Calculated properties

compound & symmetry & case & functional & remark & result \\
\hline
amorphous InGaZnO$_4$ with 6.9 OH/nm² & - & reaction [C6H6N]* + HfCl4 → Cl* + [C6H6N]HfCl3 at a full inhibitor layer of aniline (bound by aniline + OH* → C6H6N* + H2O; 4.3 per nm²), simulation cell cross-section 1.16 nm² & r2SCAN+rVV10 & one patch of a glass that a learned potential made; the slab has a lower form & Bader charge of the reacting Ga atom at the transition state 1.88 e; Bader charge of the reacting N atom at the transition state -1.26 e; Bader charge of the reacting Hf atom at the transition state 2.42 e; Bader charge of the reacting Cl atom at the transition state -0.67 e \\
amorphous In-Zn oxide (In:Zn = 1:1) & - & Zn atom (with a share of the trapped electrons; neighbours O at 1.90, 1.94 and 1.97 Å; nearest metal Zn at 3.04 Å; 2.55 Å from the defect) at an O vacancy (charge 0; the missing O was bonded to 3 In and 1 Zn; nearest metals In at 2.0 Å, In at 2.4 Å, Zn at 2.6 Å, In at 2.8 Å and Zn at 3.4 Å) & r2SCAN meta-GGA & not checked against measurements; a learned potential made the glass; with the core hole its sign may differ & initial-state Zn 1s core-level binding energy shift relative to the Zn average in the defect-free film 0.85 eV; initial-state ΔBE(Zn 1s) vs. the same atom without the defect 0.62 eV \\
C11b MoSi$_2$ (112)[1$\bar{1}$0] symmetric tilt GB with Mg on Mo sites & - & boundary loaded with 2.44 solute atoms per nm² & r2SCAN + Landauer transport & this method missed its lab check on pure metals' clean boundaries; may not be converged; sensitive to the cell, as the crystal has few channels & excess specific resistance relative to the clean boundary -3 fΩ m²; Sharvin-corrected specific resistance 11.8 fΩ m²; average probability of electron reflection 60.5 %; Landauer–Büttiker conductance per unit area 0.05129 ×10¹⁵ S/m² \\
formation of TiI3 and SiH3I from TiI4 and SiH3 via gas-phase abstraction & - & - & collision theory for hard spheres 5 Å across & not checked against measurements; no saddle was found, and the real rate may be far lower & log10 of an upper limit on the rate constant (cm³ molecule⁻¹ s⁻¹) at 100 °C in the high-pressure limit -9.4; log10 of an upper limit on the rate constant (cm³ molecule⁻¹ s⁻¹) at 200 °C in the high-pressure limit -9.3; log10 of an upper limit on the rate constant (cm³ molecule⁻¹ s⁻¹) at 300 °C in the high-pressure limit -9.3; log10 of an upper limit on the rate constant (cm³ molecule⁻¹ s⁻¹) at 400 °C in the high-pressure limit -9.3 \\
clean Mo(110) & - & reaction Ru(EtCp)2 → C14H17Ru* + H* (by C-H scission; Ru(EtCp)2 = bis(ethylcyclopentadienyl)ruthenium) at a full inhibitor layer of butanethiol (bound by BuSH → C4H9S* + ½ H2; 5.9 per nm²), simulation cell cross-section 1.54 nm² & rev-vdW-DF2//r2SCAN+rVV10 & not checked against measurements; from a constrained structure, not a true saddle; the inhibitors move aside, over an unknown barrier & energy of the transition state with respect to the separated reactants 4.45 eV; activation energy from the adsorbed state 4.88 eV; TS energy on the inhibited surface relative to that on the uninhibited surface, each at its best site 7.14 eV \\
bixbyite In$_2$O$_3$ & Ia$\bar{3}$ & F$_{\mathrm{i}}$, minimum-energy configuration at every charge state & HSEsol & not checked against measurements & minimum eigenvalue of the elastic dipole tensor P(q = -1), electron chemical potential at the VBM (positive for a defect that expands the host) 4.6 eV; middle principal elastic dipole moment at charge -1, Fermi level at VBM (sign convention: positive expands the crystal) 8.5 eV; largest elastic dipole eigenvalue at charge -1, Fermi energy at the valence-band maximum (positive if the lattice expands) 8.5 eV \\
SiCl$_4$ adsorbate on the W-terminated face of bare WC(0001) & - & coverage 1.14 per nm², reacted: split into SiCl2 (on W) and 2 × Cl (on W), 2 Si-Cl bonds opened & r2SCAN+rVV10 & this method missed its lab check; other products may be lower & reactive adsorption energy E$_{ads}$ vs. gas-phase adsorbate (more negative = stronger binding) -4.50 eV \\
α-cristobalite SiO2(101) with 4.9 single silanols per nm² & - & reaction Al-O-H* + Hf(NMe2)4 → Al-O-Hf(NMe2)3* + HNMe2 (next cycle's ligand exchange; following O-H* + AlMe3 → O-AlMe2* + CH4 and then O-AlMe2* + H2O → O-AlMe(OH)* + CH4 and then O-AlMe(OH)* + H2O → O-Al(OH)2* + CH4; the grafted Al is bonded to one O and one OH of the surface), 1.63 nm² cell & r2SCAN+rVV10 & other bonds change too & Bader charge of the reacting O atom at the transition state -1.47 e; Bader charge of the reacting H atom at the transition state 0.58 e; Bader charge of the reacting Hf atom at the transition state 2.49 e; Bader charge of the reacting N atom at the transition state -1.25 e \\
AlN(0001) with 75% NH$_2$ and 25% NH$_3$ on the top-layer Al sites & - & surface N atom (bonded to 3 H and Al; donating 2 H bonds to N, donating an H bond to O; 0.1 Å below the adsorbate-free surface's top heavy atom) beside reacted acetic acid (split into C2H3O2 (with no bond to the surface) and H (on N)), adsorbate coverage of 1.00 per nm² & r2SCAN ΔSCF on r2SCAN+rVV10 geometries & its lab check passed, but had no case like this; the slab has an unscreened polarization field; the slab's own field lowers the top's lines by roughly 0.55 eV against the substrate's; other products may be lower & N 1s core ionization energy (relative to the vacuum level of the surface with no adsorbate, calibrated using one experimental peak) 402.99 eV; N 1s binding energy shift relative to the substrate peak 2.29 eV; N 1s BE shift from the substrate line (initial-state part only) 1.13 eV \\
zero-bias junction of w-Al$_{0.75}$Sc$_{0.25}$N(0001) with Si-terminated NiSi$_2$(111) on both sides & - & 8 cation planes thick, ordered alloy with zigzag chains of the rarer cation, fluorite-type NiSi2 strained to fit the film, abrupt single-domain model & LDA on r2SCAN+rVV10 geometries & the same calculation in HSE06 missed its lab check & Φ$_n$ (P pointing away from the interface) 1.76 eV; electron Schottky barrier height with polarization pointing toward the interface 1.64 eV; depth of the valence-band maximum below the electrode Fermi level (P away from the interface) 1.70 eV; hole injection barrier at the electrode to which the polarization points 1.82 eV \\
short-circuited Ti/wz-Ga$_{0.67}$Sc$_{0.33}$N/Ti heterostructure with all layers (0001)-oriented & - & 8 cation planes thick, ordered alloy with zigzag chains of the rarer cation, hcp Ti strained to fit the film, single domain, at the interface that the polarization points away from & r2SCAN+rVV10 & not checked against measurements; an electrode reconstructed; an interface reacted & height of the first electrode layer above the film's outermost cations 2.46 Å; buckling of the interfacial electrode plane 1.19 Å; Bader charge per unit area of the electrode half nearer the interface 20.18 e/nm²; mean QTAIM charge of the outermost N atoms in the film -1.86 e; largest outward offset of the film's N from its terminal cation layer 3.83 Å \\
diffusion of Ni along the fcc Cu Σ5 (210)[001] symmetric tilt GB & - & - & RPBE & the same calculation in r2SCAN missed its lab check & diffusion barrier of the Ni_CuV_Cu pair along [1$\bar{2}$0] 0.44 eV; nickel interstitial or interstitialcy migration barrier in the [001] direction 0.58 eV; nickel interstitial or interstitialcy migration barrier in the [1$\bar{2}$0] direction 0.84 eV \\
Si & - & nearest-neighbor Al$_{\mathrm{Si}}$–Co$_{\mathrm{i}}$ pair, charge 0, spin 1, about C3v symmetry, nucleus: Co with 1 Al at 2.42 Å and 9 Si at 2.47 to 2.77 Å, part of the defect and with the most spin & PBEsol on HSE06 geometries & not checked against measurements & C$_Q$(⁵⁹Co) 17.2 MHz \\
La in place of Al at the 180° domain wall on (10-10) in wurtzite AlN & - & the zigzag inversion boundary IDB*, charge 0, one defect per 93 Å² of wall & PBEsol on r2SCAN+rVV10 geometries & not checked against measurements & abs(E$_{domain}$ 1 − E$_{domain}$ 2) of the defect 0.000 eV \\
polar orthorhombic (Pca21) HfO2 & - & clamped to the polar phase's (011) plane at +3% biaxial strain, in its own lowest orientation & DFT-LDA & not checked against measurements & film energy relative to the polar orthorhombic phase (Pca2_1) film 0.0 meV per formula unit \\
gas-phase dissociation tBuI⁺ → CH3CICH3 + CH3⁺ & - & parent molecule: tert-butyl iodide & ωB97M-V//ωB97X-D3(BJ) & not checked against measurements & dissociation energy D_0 4.69 eV \\
GaAs & F-43m & in uniaxial strain normal to (111), lateral lattice held & r2SCAN meta-GGA & - & relative change in volume ΔV/V$_0$ under 1.2% tensile strain 1.2 %; relative change in volume ΔV/V$_0$ under 3% tensile strain 3.0 %; relative change in volume ΔV/V$_0$ under 6% tensile strain 6.0 %; relative change in volume ΔV/V$_0$ under 9% tensile strain 9.0 %; relative change in volume ΔV/V$_0$ under 12% tensile strain 12.0 % \\
non-crystalline In–Ga–Zn oxide with [In]:[Ga]:[Zn] = 5:1:3 & - & O atom (neighbours In at 2.07 Å (which has 5 O), In at 2.09 Å (6 O), In at 2.20 Å (6 O); 3.6 Å from the defect) at an O vacancy (charge 0; the missing O was bonded to 2 In, 1 Ga and 1 Zn; nearest metals In at 1.6 Å, In at 2.0 Å, Zn at 2.5 Å, Ga at 2.8 Å and Zn at 3.6 Å) & r2SCAN ΔSCF & not checked against measurements; a learned potential made the glass & O 1s core-level binding energy shift relative to the O average in the defect-free film -0.38 eV \\
CCHC(O)CHCCHC adsorbed on the Ru (0001) facet & - & - & RPBE//rev-vdW-DF2 & the same calculation in rev-vdW-DF2 missed its lab check & reaction energy to form it from the gases CH$_4$, H$_2$O and H$_2$ 9.40 eV \\
bare W(110) & - & reaction Mo(NMe2)4 → Mo(NMe2)3* + NMe2* (Mo(NMe2)4 = tetrakis(dimethylamido)molybdenum) at a full inhibitor layer of bis(dimethylamino)dimethylsilane (bound by SiMe2(NMe2)2 → SiC4H12N* + C2H6N*; 1.3 per nm²), 1.48 nm² cell & rev-vdW-DF2//r2SCAN+rVV10 & not checked against measurements; a product has no bond to the surface, and might desorb; the inhibitors move aside, over an unknown barrier & reaction energy from the separated reactants to the adsorbed products 0.98 eV \\
suspended 6-cation-layer-thick TiO$_2$ membrane cut parallel to the (112) plane of anatase (I41/amd) & - & 29 Å² surface cell, 1 NH$_3$ added to each of the top and bottom faces & r2SCAN+rVV10 & not checked against measurements & ⟨d$_M$–NH$_3$⟩ for 1-coordinate surface NH$_3$ 2.23 Å; mean Bader charge q$_B$ of surface NH$_3$ ligands bound to 1 metal centre 0.09 e; ⟨d$_M$–O⟩ for surface μ_2-O 1.87 Å; mean net Bader charge of surface O coordinated to 2 metal atoms -1.13 e; ⟨d$_M$–O⟩ for surface μ_3-O 1.95 Å; mean net Bader charge of surface O coordinated to 3 metal atoms -1.16 e \\
monoclinic Ba$_3$Cd$_2$Sb$_4$ & C2/m & structure optimized with r2SCAN, axes chosen so that a > c > b & GGA-PBEsol & without dispersion, so weakly bound layers or chains may lie too far apart & average Fermi velocity 4.45 ×10⁵ m/s \\
gaseous HCS⁺ & - & singlet, cation of: thioformyl radical & ωB97X-D3(BJ) & - & interatomic distance d(C-S) 1.464 Å; interatomic distance d(C-H) 1.085 Å; hydrogen–carbon–sulfur angle 180 degrees \\
Si-terminated MnP-type PtSi(100) with a flat, clean surface & - & cut with its top layer 0.96 Å above the next (Pt) layer, primitive surface cell & r2SCAN meta-GGA & not checked against measurements & R$_{inter}$ (fraction of electrons reflected into another band) 0.12 \\
reaction Rh(cod)Cp(g) + 35/2 HCHO(g) → Rh(s) + 35/2 CO(g) + 13 CH4(g) & - & cod: 1,5-cyclooctadiene & CCSD(T) with measured sublimation enthalpies & - & Δ$_r$H(298 K) -12.63 eV \\
zero-bias junction of w-Ga$_{0.67}$Sc$_{0.33}$N(0001) with N-terminated TiN(111) on both sides & - & thickness = 8 cation planes, lower-concentration cation in ordered zigzag chains, misfit strain applied to the rock-salt TiN electrodes, abrupt interfaces and a single domain assumed & PBEsol on r2SCAN+rVV10 geometries & not checked against measurements & electric field in the film perpendicular to the interfaces (positive in the polarisation direction) -3.0 MV/cm \\
tBuCOOH adsorbed on bare TiN(100) & - & coverage 0.86 per nm², intact & r2SCAN+rVV10 & at best metastable, as a reacted form is lower in r2SCAN+rVV10 & slab deformation energy 1.02 eV; energy cost of distorting the adsorbate from its free geometry to its adsorbed geometry 2.92 eV; interaction energy between the distorted adsorbate and distorted surface -5.25 eV; change in nonlocal dispersion energy on adsorption -0.59 eV \\
gas-phase dissociative electron attachment e⁻ + AlPhCl2 → AlPhCl⁻ + Cl & - & - & ωB97M-V//ωB97X-D3(BJ) & not checked against measurements & thermochemical threshold at 0 K 3.35 eV \\
Al-terminated CsCl-type NiAl(100) with 3.8 O atoms per nm², deposited at random and annealed & - & arithmetic mean, n = 2 samples, simulation cell 131 Å² in area & r2SCAN meta-GGA & not checked against measurements & share of surface-reflected electrons that conserve k∥ 0.28; R$_{inter}$ (fraction of electrons reflected into another band) 0.14 \\
tetragonal P42/nmc phase of HfO$_2$ with Mo substituting on 12.5% of the cation sublattice, charge-balanced by vacancies on 6.25% of the cation sites & - & relaxed lattice parameters and positions (zero stress), one Hf$_{26}$Mo$_4$O$_{64}$ SQS, no configurational averaging & r2SCAN+rVV10 & the tetragonal cell is distorted, and is tetragonal only on average & average Born effective charge of Mo 6.41 e; average Born effective charge of Hf 5.34 e; average Born effective charge of O -2.57 e \\
amorphous Si$_2$N$_2$O with surface concentrations [NH$_2$] = 1.7 nm⁻², [OH] = 3.4 nm⁻² and [NH] = 3.4 nm⁻² & - & etch step (*NH)(*O)SiF2 + HF(g) + HF(g) → (*O)SiF3···*NH2 + HF(g) (HF adding across the Si-N back bond, with a second HF as the proton's relay; once the site has reacted with 1 HF), Si site with initial bond lengths Si–F 1.58 and 1.60 Å, Si–O 1.62 Å, Si–N 1.68 Å, 1.18 nm² cell & rev-vdW-DF2//r2SCAN+rVV10 & r2SCAN+rVV10 missed its lab check on barriers; a higher saddle may lie on the way; its edge-sharing tetrahedra may be unusually reactive; one patch of a glass that a learned potential made; one site of one small amorphous model; the surface is metastable, as it has a lower form & activation barrier relative to the adsorbed reactants 0.81 eV; energy of the transition state with respect to the infinitely separated reactants -0.43 eV; reverse barrier height measured from the adsorbed product state 0.53 eV; ΔE$_{overall}$ (maximum of later-state minus earlier-state energy, incl. desorption) 0.87 eV \\
rutile TiO$_2$ with 1 Er_Ti and 1 H_i per 8-f.u. cell & - & most stable ordering identified (P1), optimized at zero stress, undistorted rutile axes labeled so that a ≤ b & r2SCAN+rVV10 & not checked against measurements & length of lattice vector a 4.619 Å; b 4.739 Å; lattice constant c 3.021 Å; volume per f.u. 33.03 Å3; maximum lattice angle deviation from 90° 2.7 degrees \\